First-principles data

BaTi2As2O (No. 123), (001) face, terminated by half a plane of Ba, with As beneath | r²SCAN | tensile surface stress averaged over directions: -0.3 N/m
LaRu3Si2 (No. 191), (10-10) face, terminated by half a plane of LaRu, with Si beneath | r²SCAN | tensile surface stress averaged over directions: 2.0 N/m
USbTe (No. 129), (101) face, Te-terminated, with Sb beneath | r2SCAN+rVV10 | tensile surface stress averaged over directions: 1.5 N/m
HfZrO (P21/c), (131) surface, ending in HfZrO over HfZrO | r²SCAN | tensile surface stress averaged over directions: 0.9 N/m